First-principles data

HSE12s run on C2 Mo1 V1 in R3m, rhombohedral (remark: without LO-TO splitting) finished: top zone-centre optical mode = 780 1/cm
DFT-PBEsol run on As2 Ga3 In1 P2 in Amm2, orthorhombic (remark: without LO-TO splitting) finished: top zone-centre optical mode = 338 1/cm
SevenNet-l3i5 (machine-learned potential) run on Al3 Au2 Sc2 Zn1 in P-4m2, tetragonal (remark: without LO-TO splitting) finished: top zone-centre optical mode = 264 1/cm
MACE-MPA-0 (machine-learned potential) run on BaTi2N3 in Immm (remark: without LO-TO splitting) finished: top zone-centre optical mode = 460 1/cm
rVV10 run on Ga2 In2 Se3 Te1 in Cm, monoclinic, biaxial ε∥ = -1%, (100) plane (remark: without LO-TO splitting) finished: top zone-centre optical mode = 261 1/cm
PET-MAD-S 1.6 (machine-learned potential) run on S1 Se1 Tl1 Y1 in P-6m2, hexagonal (remark: without LO-TO splitting) finished: top zone-centre optical mode = 276 1/cm
PET-MAD-S 1.6 (machine-learned potential) run on Ba1 F6 W1 in R-3m, rhombohedral (remark: without LO-TO splitting) finished: top zone-centre optical mode = 663 1/cm
DFT-PBEsol run on Ag3 Pd1 in Pm-3m, cubic (remark: without LO-TO splitting) finished: top zone-centre optical mode = 191 1/cm